Computed values

According to r2SCAN+rVV10//rev-vdW-DF2, the reaction Ir(cod)(Cp)* → Ir(cyclo[CCH2CH2CHCHCH2CH2CH])(Cp)* + H* on Ir(211) precovered with 7.7 O per nm² (1.82 nm² cell, cod: 1,5-cyclooctadiene) (remark: the same calculation in rev-vdW-DF2 missed its lab check on clean surfaces' barriers; the barrier may be too high, as the path starts above the reactants' lowest state; the barrier may be too low, as DFT didn't follow the whole path; DFT didn't follow the whole path) has an activation energy from the adsorbed reactant of 1.33 eV.

According to r2SCAN on r2SCAN+rVV10 geometries, a C atom (in C6H17HfN2O; bonded to 3 H and C; one of 2 alike) of the adsorbed product of the step O-Hf(NEtMe)3* + H2O → O-Hf(NEtMe)2(OH)* + HNEtMe (earlier: Hf(NEtMe)4 binds at O-H and loses NEtMe as HNEtMe) on monoclinic ZrO₂(001) hydroxylated to 7.5 bridged OH groups/nm² (coverage = 0.93/nm2) (remark: the product may have lower forms) has a ground-state Bader charge of C of -0.01 e, a QTAIM charge of C in the presence of the core hole, including the hole's charge of -1.11 e, a Bader electrons gained by the adsorbate upon core-hole creation (overestimates the charge transfer) of 0.10 and a CLS_max − CLS_min for C 1s over like atoms (initial state) of 0.21 eV.

According to ωB97X-D3(BJ), the product complex of the gas-phase abstraction Si(CH3)3(N(CH3)2) + F → Si(CH2)(CH3)2(N(CH3)2) + HF (spin-1/2 state) has an entropy with respect to the infinitely separated reactants (298 K, 1 bar) of -111.0 J/(mol K), a Hirshfeld partial charge summed over the first reactant's atoms of 0.30 e and a summed atomic spin populations Σρ_spin of the reactant 1 fragment of 1.00.

At the transition-state theory with Eckart tunneling on PW6B95-D3(BJ)//ωB97X-D3(BJ) (ωB97X-V for some structures) level, the gas-phase ligand exchange W(CH3)6 + BH3 → WH(CH3)5 + BH2CH3 (remark: not checked against measurements; overstated, as the saddle lies below the reactants) shows a log10(k∞/cm³ molecule⁻¹ s⁻¹) at 100 °C of -12.4, a log10(k∞/cm³ molecule⁻¹ s⁻¹) at 200 °C of -12.5, a log10(k∞/cm³ molecule⁻¹ s⁻¹) at 300 °C of -12.6 and a log10(k∞/cm³ molecule⁻¹ s⁻¹) at 400 °C of -12.6.

At the r2SCAN+rVV10 level, RuO₄ on the bare In₀.₅Ga₀.₅As(110) surface (not dissociated, surface concentration 0.69E14 cm-2) (remark: the alloy is an ordered stand-in; a bond of the surface opens) shows an adsorbate net charge from Bader analysis of -2.14 e and a vacuum level shift upon adsorption of 0.02 eV.

According to hybrid DFT (HSE06), Zn on In's site next to Zn on In's site in bixbyite In2O3 [Ia-3] (charge -1, spin 1/2, on the In site with 6 O at a mean 2.18 Å and the In site with 6 O at a mean 2.19 Å, about C1 symmetry, nucleus: Zn with 6 O at 2.07 to 2.25 Å, part of the defect, 2.07 Å from the atom with the most spin) (remark: this charge is never the stable one; the isotropic part lacks core polarization) has a ⁶⁷Zn isotropic hyperfine interaction A_iso of -25.3 MHz and a Zn-67 anisotropic HFCC A_dip (A∥ = A_iso + 2A_dip) of 1.68 MHz.

At the optB86b-vdW on r2SCAN geometries level, Bi on the N site in Ti₂N [No. 136] (remark: not checked against measurements) shows a solution energy of Bi relative to bulk Bi and N₂ of 10.92 eV.

According to rev-vdW-DF2, the band of the C-H stretch of CH3 bonded to N (the higher in wavenumber of 2 such; 2 modes per cell) at the reacting site before the step SiMe3* → SiMe2* + Me* (earlier: SiMe3(NMe2) dissociates at its bond to NMe2) on uncovered (0001) face of ruthenium (1.0 nm² surface cell) (remark: not checked against measurements) has an infrared intensity per cell for polarization perpendicular to the surface of 39 km/mol.